Calculated properties

Within hybrid DFT (HSE06), hexagonal LaZnSi (space group P6_3/mmc) is found to have an average DOS within approximately ±0.2 eV of the Fermi level of 0.545 states/eV per atom.